Relaxed structures from a DFT study of interstitial Si near the interface of HfO2/SiO2 on Si(001)

They can include metastable forms and reference structures, such as a clean host or a free molecule. Learned potentials proposed many of the starting structures, and made any amorphous part.

A periodic cell (H8Hf66O260Si245), relaxed in HSE06:
579
Lattice="10.8885 10.8885 0 -10.8885 10.8885 0 1.0762 -0.3654 37.9438" pbc="T T T"
O -2.566 8.109 0.213
O -8.033 13.621 0.171
O 2.859 13.617 0.165
O -2.561 19.005 0.225
Si -1.429 9.266 0.274
Si -6.856 14.744 0.301
Si 4.041 14.735 0.291
Si -1.413 20.153 0.275
Si 1.597 1.735 0.438
Si 2.002 7.056 0.391
Si -6.772 9.409 0.432
Si 4.109 9.388 0.428
Si 1.603 12.616 0.43
Si 2.026 17.951 0.361
Si -3.694 6.977 0.489
Si -3.676 17.862 0.504
Si -1.71 3.572 0.625
Si -3.381 12.682 0.575
Si 7.512 12.679 0.589
Si -1.708 14.459 0.618
Si 0.257 19.03 1.543
Si 0.241 8.152 1.554
Si -8.056 10.95 1.63
Si 2.835 10.942 1.624
Si 3.026 5.464 1.728
Si -5.252 8.2 1.748
Si 5.639 8.193 1.746
Si -2.407 10.906 1.719
Si 8.492 10.902 1.723
Si -5.213 13.67 1.661
Si 5.676 13.666 1.665
Si 3.033 16.353 1.709
Si -2.585 5.389 1.794
Si -2.571 16.272 1.803
Si 0.101 2.768 1.867
Si 0.104 13.652 1.856
Si -1.107 6.795 2.992
Si -9.356 9.533 2.995
Si 1.529 9.537 2.997
Si -3.855 9.574 3.048
Si 7.037 9.57 3.045
Si -6.614 12.274 2.982
Si 4.274 12.266 2.979
Si -1.093 17.681 2.991
Si 1.56 4.163 3.073
Si -6.545 6.804 3.12
Si 4.345 6.804 3.125
Si 1.564 15.052 3.058
Si -1.102 1.293 3.197
Si -3.964 4.11 3.156
Si -1.103 12.183 3.189
Si -3.961 14.997 3.155
Si -2.541 2.71 4.431
Si 0.208 5.493 4.436
Si -7.975 8.191 4.378
Si -2.485 8.167 4.365
Si 2.912 8.193 4.378
Si -5.258 10.919 4.381
Si 5.631 10.914 4.378
Si -7.96 13.632 4.376
Si -2.538 13.598 4.429
Si 2.927 13.631 4.367
Si 0.217 16.376 4.432
Si -2.479 19.051 4.36
Si -5.247 5.47 4.528
Si -10.628 10.833 4.49
Si 0.258 10.839 4.489
Si -5.243 16.357 4.529
Si -1.158 4.093 5.763
Si 4.253 4.085 5.794
Si -3.834 6.838 5.793
Si 1.567 6.85 5.768
Si -6.604 9.544 5.75
Si -1.152 9.501 5.784
Si 4.284 9.545 5.75
Si -9.282 12.259 5.778
Si -3.906 12.255 5.77
Si 1.605 12.264 5.775
Si 6.979 12.253 5.769
Si -1.155 14.981 5.76
Si 4.248 14.972 5.789
Si -3.829 17.724 5.792
Si 1.568 17.734 5.768
Si -1.152 20.384 5.783
Si 0.211 2.728 7.116
Si -2.5 5.45 7.149
Si 2.91 5.478 7.119
Si -5.23 8.193 7.124
Si 5.66 8.191 7.12
Si -7.937 10.906 7.147
Si -2.524 10.89 7.099
Si 2.949 10.909 7.143
Si 8.361 10.884 7.096
Si -5.251 13.62 7.126
Si 0.211 13.618 7.118
Si 5.631 13.619 7.122
Si -2.496 16.337 7.149
Si 2.907 16.361 7.121
Si 0.205 19.045 7.15
Si 0.206 8.164 7.15
Si -1.176 1.36 8.453
Si -3.897 4.083 8.474
Si 1.561 4.118 8.465
Si -6.598 6.81 8.472
Si -1.147 6.811 8.514
Si 4.294 6.814 8.474
Si -9.32 9.527 8.478
Si 1.568 9.536 8.481
Si 7.024 9.546 8.481
Si -3.86 9.55 8.48
Si -6.573 12.268 8.505
Si -1.175 12.256 8.461
Si 4.308 12.27 8.504
Si -3.89 14.974 8.481
Si 1.556 15.005 8.473
Si -1.147 17.695 8.519
Si 2.954 2.789 9.809
Si -5.247 5.444 9.839
Si 5.648 5.45 9.843
Si -7.942 8.179 9.838
Si 2.949 8.188 9.837
Si -5.191 10.914 9.847
Si 0.165 10.873 9.811
Si 5.689 10.913 9.843
Si 11.052 10.865 9.802
Si -2.544 13.602 9.84
Si 8.338 13.594 9.824
Si 2.945 13.673 9.816
Si 0.21 5.445 9.854
Si -2.523 8.18 9.854
Si 8.361 8.175 9.856
Si 0.204 16.33 9.868
Si 1.562 1.379 11.031
Si -1.209 4.086 11.149
Si 1.552 12.274 11.055
Si 4.315 4.107 11.246
Si -3.902 6.815 11.187
Si 1.581 6.825 11.187
Si 6.985 6.82 11.202
Si -6.528 9.529 11.165
Si -1.188 9.541 11.242
Si 4.351 9.542 11.175
Si 9.699 9.536 11.237
Si -1.212 14.982 11.184
Si 4.309 14.991 11.246
Si 1.578 17.707 11.196
Si 7.018 12.245 11.258
Si -3.866 12.251 11.267
Si 0.163 2.653 12.374
Si -7.912 10.98 12.352
Si 2.962 10.981 12.377
Si 0.16 13.547 12.415
Si -2.548 5.461 12.53
Si 0.213 8.172 12.548
Si 2.961 5.522 12.57
Si -5.207 8.173 12.601
Si 5.678 8.19 12.607
Si -5.214 13.625 12.637
Si 5.668 13.614 12.629
Si -2.557 16.362 12.568
Si 2.955 16.397 12.579
Si 0.209 19.06 12.551
Si 8.32 10.847 12.665
Si -2.565 10.851 12.673
Si 1.514 4.043 13.642
Si -9.211 9.608 13.678
Si 1.66 9.607 13.707
Si 1.515 14.936 13.69
Si -1.166 6.811 13.894
Si -6.615 12.202 13.894
Si -1.118 12.215 13.907
Si 4.266 12.211 13.91
Si 9.784 12.213 13.87
Si -1.167 17.722 13.928
Si -6.632 6.902 14.011
Si 4.244 6.931 14.011
Si -3.887 15.017 14.013
Si 7.022 15.004 13.974
Si -3.892 9.475 14.118
Si 6.995 9.487 14.13
Si 2.603 2.526 15.002
Si 0.042 5.171 15.02
Si 2.599 13.409 15.048
Si 0.565 0.189 15.084
Si -2.16 2.96 15.141
Si -7.61 8.761 15.146
Si 0.547 11.069 15.125
Si 0.031 16.074 15.053
Si 3.27 8.78 15.18
Si -5.802 10.396 15.192
Si 5.085 10.408 15.203
Si -2.177 13.857 15.178
Si -5.026 5.742 15.27
Si 5.841 5.787 15.286
Si -2.661 7.837 15.424
Si 8.227 7.867 15.467
O 1.555 1.4 15.558
O -1.044 4.07 15.628
O 1.549 12.274 15.575
O -1.062 14.975 15.649
O -3.841 6.759 15.737
O 7.054 6.775 15.744
H 0.843 5.791 16.096
H 0.809 16.692 16.147
O 3.017 3.397 16.312
O 3.002 14.222 16.395
O 0.298 10.233 16.515
O -2.722 13.094 16.518
O 8.166 13.074 16.466
O 0.293 21.108 16.458
O 2.487 8.652 16.645
H -5.532 10.813 16.598
H 5.362 10.828 16.607
O 2.471 19.498 16.597
O 5.088 5.455 16.693
O 5.159 16.199 16.673
O -1.987 8.094 16.907
O -2.028 19.024 16.972
Si 1.27 20.229 17.423
Si 1.275 9.356 17.486
O -4.426 14.497 17.841
Si 2.569 3.417 17.862
O -0.854 5.906 17.909
Si 2.539 14.296 17.941
O 6.423 14.3 17.931
O 1.047 3.991 18.034
Si 7.861 13.554 17.976
Si -3.053 13.656 17.998
O -0.917 16.854 17.997
Si 5.289 4.686 18.088
Si -1.1 7.49 18.133
O 1.037 14.937 18.069
Si 5.312 15.461 18.088
O 0.334 8.232 18.166
Si -1.121 18.446 18.2
O 0.335 19.142 18.157
O -8.233 12.798 18.402
O -1.702 3.492 18.454
O -1.69 14.409 18.488
O 3.801 4.22 18.572
Si -0.412 4.498 18.586
O -8.932 10.266 18.55
O 1.945 10.269 18.637
O 2.569 12.819 18.561
O 3.81 15.091 18.603
Si -0.422 15.44 18.64
O 7.583 12.312 18.943
O -3.497 12.482 18.992
O -4.898 5.513 19.228
O 5.898 5.599 19.277
Si -8.83 11.658 19.349
Si 1.986 11.646 19.487
O -1.869 7.674 19.572
O -1.798 18.758 19.672
O 0.568 1.291 19.775
O 0.466 12.089 19.861
O 6.697 10.067 20.006
O -4.325 10.172 20
O -0.214 4.74 20.163
O -0.199 15.696 20.204
Si 7.593 11.407 20.269
Si -3.473 11.536 20.286
O 9.189 11.12 20.529
O -1.897 11.213 20.513
O -7.914 11.474 20.658
Si -4.552 5.181 20.767
O 2.861 11.483 20.826
Si -4.548 16.119 20.793
Si -0.404 1.038 21.021
Si -0.582 11.945 21.054
O -3.106 15.474 21.07
O -3.096 4.644 21.206
Si -1.618 7.97 21.154
Hf -4.879 8.795 21.267
Hf 5.929 8.822 21.321
Si -1.72 18.95 21.283
O -0.459 8.978 21.403
O 5.236 15.04 21.371
O -5.658 15.095 21.42
O -4.644 6.646 21.472
O 6.316 6.697 21.497
O 7.098 12.115 21.623
O 3.215 16.683 21.572
O 3.194 5.831 21.693
O -3.986 12.202 21.663
Hf -1.146 4.473 21.81
O -0.873 13.367 21.843
Hf -1.208 15.396 21.808
O -0.801 2.407 21.873
O -6.757 8.294 21.862
O 4.065 8.287 21.869
O -3.018 8.456 21.918
O -0.647 19.934 21.854
O 2.793 3.22 22.061
O -1.473 6.595 22.08
O 7.784 8.579 22.061
O 2.825 14.07 22.101
Si 3.847 15.289 22.13
O -1.6 17.51 22.068
O 1.581 18.757 22.059
O 0.458 0.361 22.232
Si 3.835 4.432 22.161
O 1.46 7.703 22.274
Si 2.989 18.101 22.29
Si 2.948 7.255 22.413
O 0.04 11.203 22.353
Hf -7.94 12.034 22.54
O 5.345 10.314 22.576
Hf 3.097 11.929 22.726
O -5.217 10.056 22.757
O 0.37 4.776 23.14
Hf 0.535 9.297 23.127
O 0.369 15.731 23.122
Hf -3.361 6.514 23.182
Hf 0.747 20.192 23.185
Hf 7.543 6.685 23.33
O 2.53 10.015 23.311
O -8.197 10.141 23.437
Hf 6.558 11.765 23.506
Hf -4.288 11.718 23.559
O -6.274 12.579 23.6
O 1.572 12.775 23.65
O 4.844 12.818 23.567
O 1.607 1.908 23.766
O 3.836 4.589 23.827
O -4.448 4.949 23.811
O 3.83 15.53 23.78
O -4.451 15.941 23.833
Hf -0.419 1.621 23.948
O -2.051 4.935 23.935
O -2.058 15.797 23.919
O 3.278 18.067 23.946
O 5.846 7.656 24.029
Hf -0.456 12.534 23.952
O 8.439 12.923 23.992
O -2.487 12.968 23.967
O 3.335 7.255 24.073
O -5.018 7.545 24.052
Hf -6.515 9.059 24.055
Hf 1.849 14.757 24.146
Hf 1.847 3.89 24.214
Hf 4.39 9.265 24.164
Si -2.025 9.28 24.532
Hf -0.429 6.084 24.683
O -2.361 7.548 24.701
O 0.536 7.886 24.733
O 10.704 10.682 24.691
Hf -0.492 16.95 24.702
O 0.571 18.751 24.655
O -3.457 10.187 24.757
O -2.177 18.348 24.784
O 6.273 10.176 24.861
O 0.009 10.858 24.852
Hf 5.019 5.977 24.998
Hf -3.399 14.547 25
Hf 7.514 14.508 25.04
Hf 5.044 16.765 25.017
O 3.755 11.179 25.134
O 0.115 3.068 25.293
O 0.127 13.999 25.263
O 1.378 5.533 25.405
O -6.123 10.678 25.36
O -4.384 12.673 25.401
O 1.329 16.36 25.432
O 6.59 12.588 25.487
Hf 4.527 13.074 25.701
Hf -6.358 13.192 25.664
O 2.723 13.926 25.845
O 2.699 3.065 25.901
O -7.259 8.596 25.938
O -5.355 14.93 25.936
O 5.582 14.878 25.938
Hf 2.158 7.356 26.051
O 3.75 8.768 26.078
Hf 2.102 18.142 26.059
O -1.647 9.31 26.195
O 6.689 6.308 26.326
O -4.156 6.228 26.354
O -1.072 6.01 26.527
O 3.735 6.031 26.514
O 8.753 9.768 26.497
O 3.702 16.836 26.481
O -1.09 16.91 26.595
Hf 6.989 10.654 26.693
O 1.685 0.725 26.843
Hf 8.353 7.597 26.8
Hf -0.163 10.529 26.849
Hf 10.711 10.451 26.782
Hf -4.539 10.679 26.795
O -2.891 3.735 26.933
Hf -2.508 7.481 26.933
O -2.937 14.667 26.903
O 1.362 9.141 26.961
Hf 3.124 10.475 27.016
O 1.61 11.728 27.005
O 1.344 19.954 26.955
O -0.841 1.446 27.08
Hf -7.589 10.26 27.058
O -0.896 12.386 27.078
Hf 1.026 2.638 27.197
Hf 0.947 13.654 27.175
O 4.718 11.861 27.382
O -6.271 12.101 27.372
O -3.89 8.908 27.558
O 6.593 8.896 27.57
Hf -4.344 4.928 27.946
Hf -4.368 15.876 27.919
O 1.94 6.891 28.078
O 7.309 12.026 28.15
O -3.705 12.053 28.084
O 1.949 17.75 28.109
O -0.891 18.786 28.078
O -0.46 3.899 28.216
O -0.868 7.778 28.226
O -0.525 14.804 28.206
O 2.251 3.808 28.347
O 2.263 14.682 28.328
Hf -2.069 13.365 28.352
Hf 8.923 13.38 28.383
O 4.908 3.852 28.542
Hf 3.422 5.484 28.533
O 4.937 14.63 28.53
Hf 3.437 16.366 28.517
O -2.785 6.075 28.602
O -2.846 17.082 28.56
O -5.657 6.518 28.753
O 5.229 6.51 28.838
Hf -0.915 16.737 28.786
Hf -0.839 5.793 28.887
O -0.258 10.295 28.893
O 10.675 10.324 28.851
Hf 0.864 8.469 29.046
O -8.068 9.702 28.987
O 2.847 9.695 28.96
Hf 0.848 19.379 29.023
Hf -5.214 8.556 29.174
Hf -5.309 12.846 29.215
Hf 5.63 12.765 29.199
O 0.942 1.863 29.368
Hf 5.806 8.412 29.405
O 0.911 12.782 29.415
O 7.325 14.313 29.422
O -3.598 14.371 29.409
O 5.454 10.55 29.684
O -5.441 10.711 29.746
O 3.752 12.418 29.91
O -7.174 12.493 29.942
Hf 2.335 3.02 30.235
O 0.327 6.852 30.214
O -3.598 8.371 30.235
O -1.66 12.742 30.236
Hf 2.37 13.867 30.216
O 0.2 17.795 30.153
O 9.288 12.757 30.28
O 2.9 5.137 30.408
O 7.406 8.229 30.396
O 2.933 15.994 30.386
Hf 3.663 10.411 30.592
Hf -7.228 10.477 30.605
Hf -0.007 11.377 30.596
Hf 10.907 11.36 30.595
O -1.321 4.664 30.794
O -1.327 15.535 30.781
O -6.393 8.603 30.892
O 0.874 9.355 30.921
O 0.843 20.245 30.914
O 4.498 8.543 30.959
O 5.872 13.373 31.258
O -5.041 13.453 31.269
Hf -2.96 14.14 31.401
Hf 7.937 14.106 31.413
O 1.925 0.855 31.637
O 1.951 11.728 31.62
O 1.059 3.728 31.709
O 1.09 14.596 31.681
Si -3.211 8.459 31.786
Si -0.307 4.522 32.038
O -1.738 7.887 32.028
Si 7.732 8.406 31.966
Si -0.283 15.39 31.998
O 3.49 3.416 32.105
O -3.791 4.907 32.084
O 3.525 14.276 32.078
O -3.79 15.827 32.108
Hf 0.242 7.87 32.168
O 2.431 18.113 32.221
O -1.704 18.72 32.226
Hf 0.281 18.745 32.173
O 2.414 7.235 32.293
O -3.424 9.974 32.298
O -1.01 11.024 32.296
O 9.896 11.002 32.297
O 7.491 9.95 32.35
Hf 2.515 5.217 32.493
Si -6.072 13.514 32.528
Si 4.84 13.477 32.519
Hf 2.548 16.09 32.463
O -3.076 12.616 32.639
O 0.328 5.832 32.713
O -4.357 7.593 32.654
O 3.205 9.839 32.738
O -7.686 9.855 32.725
O 7.825 12.589 32.66
O 0.374 16.702 32.656
O 6.531 7.595 32.786
Hf -6.785 7.972 32.893
Si -2.49 11.148 32.924
O -6.656 12.019 32.857
O 4.25 11.993 32.865
O 4.759 16.851 32.918
O 4.752 5.964 32.977
Hf 4.077 7.964 32.991
Si 8.433 11.135 32.953
Si -8.166 11.37 33.027
Si 2.733 11.36 33.016
O -1.12 3.592 33.119
Si 6.4 5.949 33.12
Si -4.48 5.966 33.052
O -1.086 14.476 33.104
O 0.252 8.742 33.947
O -5.468 14.199 33.875
O 5.441 14.172 33.862
O 0.306 19.62 33.95
O 1.911 0.794 34.346
O 1.919 11.675 34.333
O 2.486 16.12 34.421
O 2.456 5.23 34.451
O -3.695 5.887 34.482
O -2.651 10.962 34.547
O -3.68 16.733 34.533
O 8.286 10.955 34.575
Si -0.91 3.442 34.778
Si -0.888 14.32 34.759
O 3.471 18.537 34.776
O 3.441 7.641 34.854
O 0.618 2.896 35.122
O 0.636 13.775 35.117
O -1.281 4.911 35.323
O -1.628 7.466 35.261
O -2.079 13.384 35.276
O 8.795 13.39 35.3
O -1.246 15.787 35.32
O -1.592 18.337 35.275
O 3.483 2.529 35.361
Si -0.143 8.153 35.382
O 3.496 13.405 35.352
Si -5.782 13.684 35.4
Si 5.12 13.663 35.389
Si 2.505 17.386 35.42
Si -0.105 19.029 35.382
Si 1.95 1.962 35.479
Si -2.421 6.075 35.48
Si 2.455 6.485 35.462
O 6.207 12.44 35.537
O -4.686 12.47 35.544
Si 1.963 12.838 35.47
Si -2.385 16.945 35.498
Si -3.076 12.133 35.569
Si 7.819 12.122 35.586
O 0.949 7.019 35.734
O 0.996 17.903 35.729
O -0.095 9.228 36.627
O -5.461 14.689 36.644
O 5.447 14.667 36.633
O -0.071 20.105 36.628
O 1.863 1.263 36.936
O 2.855 5.91 36.93
O 1.877 12.137 36.926
O 2.924 16.817 36.888
O -3.057 6.022 36.973
O -3.017 16.89 36.992
O -2.738 11.674 37.072
O 8.148 11.667 37.09
H -0.152 3.629 37.24
H -5.046 9.62 37.17
H 5.825 9.591 37.157
H -0.151 14.521 37.235
O -6.785 7.92 37.906
O 4.095 7.895 37.914
